Ga$_2$BN$_3$ (Imm2, orthorhombic), under 2.5 GPa pressure; r²SCAN; mean electron effective mass: 0.29 m_e
Ni2AuAgPb4 (P2/m), on the lattice of Ni2AuAgSn4; GGA-PBEsol; density of states within about 0.2 eV of the Fermi level: 0.468 states/eV per atom
FeCoRuGe (R3m); HSE; density of states within about 0.4 eV of the Fermi level: 0.164 states/eV per atom; spin polarisation near the Fermi level: 94.23 %; largest spin moment on one atom: 3.362 μB
Mg2Zn3S5 (I-4m2), on the lattice of Mg2Cd3S5; PBEsol+D3(BJ); mean electron effective mass: 0.18 m_e
Cu$_2$SiS$_3$ (Imm2, orthorhombic); r²SCAN; volume: 17.4 Å³/atom
Co$_3$PO$_7$ (R3m, rhombohedral); GGA-PBEsol (remark: not the ground state); net magnetic moment: 0.16 μB/atom
In$_5$AlP$_4$Sb$_2$ (P3m1, trigonal); r²SCAN; lattice constant a: 4.270 Å; lattice constant c: 21.08 Å; density: 4.831 g/cm³; mean distance to the nearest neighbour: 2.571 Å
Sc$_4$C$_2$SbAs (P$\bar{6}$m2, hexagonal); vdW-DF3-opt2; density of states within about 0.2 eV of the Fermi level: 0.301 states/eV per atom